DFT results

With ωB97M-V//ωB97X-D3(BJ), we obtain for the gas-phase ion-pair formation e⁻ + Ta(NEt)F3 → Ta(NEt)F2⁺ + F⁻ + e⁻ (remark: not checked against measurements) a minimum energy thermochemically required for the reaction at 0 K of 11.11 eV.

With PBEsol + Boltzmann transport with a constant mean free path, we obtain for Cu3Al [Pmmn] (r2SCAN structure, axes a < c < b) (remark: the same calculation in r2SCAN missed its lab check) a Hall carrier density at 295 K from the absolute value of the average Hall coefficient of 13.0 ×10²² cm⁻³ and a ratio of Hall mobility to mean free path (in nm) at 295 K of 0.634 cm²/(V s).

With ωB97M-V//ωB97X-D3(BJ), we obtain for gaseous GeN (name: germanium mononitride) (remark: not checked against measurements) a vertical ionisation energy (VIE) of 9.54 eV and an ionization energy (adiabatic) of 9.19 eV.

Calculations on Ti on Hf's site in HfZrO4 [Pc] (polar orthorhombic phase, Hf and Zr in alternate (001) planes, charge +2, spin 1, about C1 symmetry, nucleus: Zr with 7 O at 2.10 to 2.23 Å, 2.19 Å from the atom with the most spin) with DD-PBE0 on HSE06 geometries (remark: a lower, rearranged state exists) yield a net spin within the atom's Voronoi cell of -0.012 electrons.

With HSE06 ΔSCF on r2SCAN geometries, we obtain for a vacancy on the O sublattice in InGaZnO4 [P2/m] (Ga and Zn ordered in rows, charge 0, on the O site with 2 Ga at 1.88 to 2.15 Å and 2 Zn at 1.97 Å, atom: Ga with 4 O at 1.95 to 2.19 Å, 1.6 Å from the defect) (remark: such values missed their lab check, which had only other elements) a Ga 2p binding energy shift with respect to the pristine bulk of -0.43 eV.

With PBEsol + dilute-defect thermodynamics, we obtain for Al on Hf's site in HfAl [Cmcm] (remark: not checked against measurements) an effective energy of formation of the defect at low temperature, stoichiometric crystal of 1.16 eV.

With r2SCAN+rVV10, we obtain for a threefold-coordinated N with a dangling bond (bonded to three Ga) near the Al2O3/GaN(0001) interface (1.0 Å into the GaN from interface 2, the N face, (000-1), of GaN against Al2O3, total charge 0, reaction: N• + H2 → N-H + H) (remark: one path at one site in one model; not checked against measurements) a back-reaction barrier, E_b,rev of 0.50 eV.

With DFT (PBEsol), we obtain for P42/nmc-phase ZrO2 whose cation sites are 6.25% Gd and whose O sites are 1.56% vacant, the vacancies compensating the dopant (clamped to the polar phase's (111) plane at 0% biaxial strain, in its own lowest orientation, one quasi-random Zr30Gd2O63 cell) (remark: not checked against measurements; 4f levels left out) a computed electronic band gap (counting any defect levels) of 3.97 eV.

With hybrid DFT (HSE06), we obtain for an In atom occupying a Mg lattice site in normal spinel MgAl2O4 a minimum In–O interatomic distance in charge state +1 of 1.99 Å, an indium displacement from the lattice site in the +1 charge state of 0.00 Å, a minimum In–O interatomic distance in charge state 0 of 2.09 Å, an indium displacement from the lattice site in the 0 charge state of 0.00 Å, a minimum In–O interatomic distance in charge state -1 of 2.18 Å and an indium displacement from the lattice site in the -1 charge state of 0.01 Å.

Calculations on NH2NH adsorbed on Ru(0001) precovered with 0.6 cymene per nm² (1.59 nm² cell, cymene: p-cymene) with RPBE//rev-vdW-DF2 (remark: the same calculation in rev-vdW-DF2 missed its lab check on clean surfaces) yield a formation energy with NH3(g) and H2(g) as reference states of 1.26 eV.

Calculations on the gas-phase dissociative electron attachment e⁻ + GeFCl → GeCl⁻ + F with CCSD(T)//ωB97X-D3(BJ) (remark: not checked against measurements) yield a minimum energy thermochemically required for the reaction at 0 K of 4.15 eV.

Calculations on the aqueous conversion of [Co(C5H10NO2S)(H2O)3]⁺ (octahedral, quartet, ligand bound by 1 amine N, 1 carboxyl O and 1 thioether S) to [Co(C5H10NO2S)(H2O)2]⁺ (square pyramidal, quartet, ligand bound by 1 amine N, 1 carboxyl O and 1 thioether S) (balanced by liquid water; ligand, in any protonation state: L-methioninate) with ωB97M-V/SMD//B3LYP-D4 with no outer waters (remark: not checked against measurements) yield a ΔG° at 25 °C of 19.4 kJ mol⁻¹.

With LAK on r2SCAN geometries, we obtain for an O atom (bonded to 3 In and 1 Ga at 1.92 to 2.41 Å) in amorphous indium gallium oxide with an atomic In:Ga ratio of 3:1 (defect-free, quenched sample 4) (remark: such values missed their lab check; a learned potential made the glass) an electric quadrupole coupling constant C_Q of the O-17 nucleus of -3.79 MHz.

With r2SCAN-D4//ωB97X-D3(BJ), we obtain for the gas-phase dissociative ionization e⁻ + MgH(OEt) → MgH + OEt⁺ (rearranged) + 2 e⁻ (remark: not checked against measurements) a minimum energy thermochemically required for the reaction at 0 K of 10.29 eV.

With B2GP-PLYP-D3(BJ)//ωB97X-D3(BJ), we obtain for the gas-phase electron-impact dissociative ionization e + ZnCl(NH2) → ZnCl⁺ + NH2 + 2e (remark: not checked against measurements) a minimum energy thermochemically required for the reaction at 0 K of 12.38 eV.

With HSE06-D3(BJ)//r2SCAN+rVV10, we obtain for the reaction Al* + 3 F* → Al vacancy + AlF3(g) at a top Al atom (originally bonded to 6 F) on α-AlF3(01-12) at its sixfold site (1.92 nm² cell) (remark: not checked against measurements) an etch product desorption energy of 5.30 eV.

Calculations on the band of the scissor of NH2 bonded to Hf and Si (the lower in wavenumber of 2 such; 2 modes per cell) at the reacting site after the step N-H* + Hf(OMe)4 → N-Hf(OMe)3* + MeOH on β-phase Si3N4 (0001) surface with areal densities of 6.0 NH2/nm² and 6.0 NH/nm² (1.5 nm² cell) with rev-vdW-DF2 (remark: such values missed their lab check in r2SCAN+rVV10; the product may have lower forms) yield a mean harmonic wavenumber weighted by IR intensity of 1502 cm⁻¹.

With HSE06-D3//r2SCAN+rVV10, we obtain for SiBr4 adsorbed on bare Si(100), with buckled dimers (p(2×2)) (coverage 0.85 per nm², reacted: split into SiBr3 (on Si) and Br (on Si), 1 Br-Si bond opened) (remark: the same calculation in r2SCAN+rVV10 missed its lab check; other products may be lower) a reactive adsorption energy from the gas (negative if exothermic) of -3.23 eV.

Calculations on tantalum-doped 2H-MoSe2 (P63/mmc) at a doping level of 5.0×10²⁰ atoms/cm³ (3.12% Mo-site substitution) (bulk layered crystal, periodic array of neutral dopants, at the undoped r2SCAN+rVV10 lattice, no spin-orbit coupling) with LAK on r2SCAN+rVV10 geometries (remark: the same calculation in HSE06 missed its lab check) yield a computed energy gap change due to doping, between the band edges of host character of -0.030 eV.

With r2SCAN with HSE06 band edges, we obtain for a P atom occupying an O lattice site in quartz (SiO2) [P3221] (remark: such peaks were too low in GaN; this method missed its lab check on levels) an E_em (radiative h⁺ capture, initial charge -1) of 4.00 eV.

With DFT (r2SCAN), we obtain for a Ga atom (neighbours O at 1.80, 1.82, 1.91 and 2.06 Å; H at 1.94 Å; nearest metal Ga at 2.85 Å; 1.85 Å from the defect) at an O vacancy holding two H (charge +1; as H2; the missing O was bonded to 4 Ga; nearest metals Ga at 1.9 Å, Ga at 2.2 Å, Ga at 2.3 Å, Ga at 2.3 Å and Ga at 3.3 Å) in amorphous In-Ga oxide (In:Ga = 1:2) (remark: a learned potential made the glass; this form is never the stable one in HSE06) a l = 0 component of the spin population in the atom's PAW augmentation sphere of 0.009 electrons, a p component of the local spin magnetization in the PAW sphere of 0.021 electrons and a d-orbital spin population in the atom's PAW sphere of 0.009 electrons.

With a collision-limit estimate on r2SCAN-D4//PBE0-D3(BJ), we obtain for the gas-phase reaction Fe(CO)4(PF3) → Fe(CO)4 + PF3 (remark: not checked against measurements; a ground state's spin is unsure) an upper-bound log10 k(p→∞) at 200 °C, with k in s⁻¹ of 1.0, an upper-bound log10 k(p→∞) at 300 °C, with k in s⁻¹ of 4.2 and an upper-bound log10 k(p→∞) at 400 °C, with k in s⁻¹ of 6.5.

With rev-vdW-DF2, we obtain for CH2NH* ⟶ CH2N* + H* at the Al-terminated (110) facet of γ-phase TiAl (remark: this method missed its lab check) an activation energy (E_a) relative to the adsorbed reactant state of 0.49 eV and a transition-state energy relative to the gas-phase reactant of -1.15 eV.

With r2SCAN+rVV10, we obtain for layered hexagonal (held flat) AlN with Sc on 8.33% of the cation sites (clamped to the wurtzite phase's (0001) plane at +3% biaxial strain, one quasi-random Al44Sc4N48 cell) a crystal volume per cation-sublattice site of 19.39 Å³, an axial ratio c/a of 1.321 and a mean biaxial stress (tension positive) of -13.7 GPa.

Calculations on H2O on amorphous Al2O3 with 7.2 OH/nm² (coverage 0.90 per nm², intact) with RPA+rSE@PBEsol//r2SCAN+rVV10 (remark: not checked against measurements; one small patch, and a learned potential made the glass; the surface is metastable, as it has a lower form) yield an adsorption energy, negative when adsorption is favourable of -0.92 eV.

Calculations on an As atom occupying an In lattice site in ZB InP (in its lowest form at each charge) with DD-r2SCAN yield a relaxation volume of the defect with charge +2, electron chemical potential at the VBM of -4.9 Å³, a relaxation volume ΔV_rel of the +2 charge state, Fermi energy at the conduction band edge of 23.2 Å³, a slope of defect formation energy vs. (001) biaxial tensile strain, charge state +2, Fermi level at VBM of 20 meV/% and a dE^f/dε under [110] uniaxial tension, charge state +2, E_F = E_V of 10 meV/%.

Calculations on C on S's site in free-standing monolayer GaS with hybrid DFT (HSE06) (remark: such sites, shapes and spins missed their lab check) yield a spin magnetic moment per supercell, charge state -2 of 0.0 μ_B, a d_NN(C–Ga), q = -2 of 1.92 Å and a C Bader charge, charge state -2 of -1.44 e.

Calculations on HfO2 in space group Pca2₁ (No. 29) ((101) film at +1% biaxial strain, uniform polarization reversal with the polar and spacer layers swapping roles) with DFT (r2SCAN) (remark: not checked against measurements) yield a ΔE_sw (switching barrier) of 57.4 meV per formula unit and a spontaneous polarization P_s (half the switched charge along c) of 49.7 μC/cm².

With hybrid DFT (HSE06), we obtain for a Si atom occupying a Zr lattice site in baddeleyite (ZrO2) (net spin 0 μB at charge 0 and 1 μB at charge -1, in a metastable form at charge -1) (remark: the host also self-traps holes; such values missed their lab check) a luminescence band width at 0 K for capture of a hole by the defect with charge -1 of 0.53 eV.

With DFT (r2SCAN), we obtain for a Zn atom (neighbours O at 1.93, 1.99, 2.01 and 2.12 Å; H at 1.68 Å; nearest metal In at 3.06 Å; 1.68 Å from the defect) at interstitial H (charge 0; as H on metal; nearest metals Zn at 1.7 Å, Ga at 2.5 Å, In at 2.8 Å, Ga at 2.9 Å and In at 2.9 Å) in amorphous In-Ga-Zn oxide (In:Ga:Zn = 3:2:1) (remark: a learned potential made the glass; the isotropic part lacks core polarization; this form is never the stable one in HSE06) an isotropic ⁶⁷Zn hyperfine coupling constant of -65.6 MHz, a smallest-magnitude principal component of the zinc-67 hyperfine interaction of -44.0 MHz, a principal ⁶⁷Zn hyperfine coupling constant of intermediate magnitude of -64.5 MHz and a ⁶⁷Zn hyperfine tensor eigenvalue of greatest magnitude of -88.4 MHz.

With r2SCAN-D4/SMD//B3LYP-D4 with 12 explicit outer waters, we obtain for the ligand-exchange equilibrium [In(H2O)6]³⁺ + C3H5O3⁻ ⇄ [In(C3H5O3)(H2O)4]²⁺ + 2 H2O in aqueous medium (ligand, in any protonation state: L-lactate) (remark: the same calculation in ωB97M-V/SMD missed its lab check; the method's mean absolute error on like measurements is 1.9 log units) a log K for binding at 25 °C of 4.8.

Calculations on an O vacancy holding one H (charge 0; as H on metal; the missing O was bonded to 4 Zn; nearest metals Zn at 1.7 Å, Zn at 2.0 Å, Zn at 2.3 Å, Zn at 2.7 Å and Zn at 3.2 Å) in amorphous gallium zinc oxide with an atomic Ga:Zn ratio of 1:2 with HSE06 on r2SCAN geometries (remark: not checked against measurements; a learned potential made the glass; it may ionize in a larger cell; this form is never the stable one in HSE06) yield a second-moment width √M_2 of the full In, Ga and H ESR hyperfine envelope of 114.9 mT, a residual In, Ga and H hyperfine-induced ESR width without the dominant nucleus (SD of the full spectrum about its centre) of 1.0 mT and a spin PR (fraction of the ~160-atom supercell) of 0.029.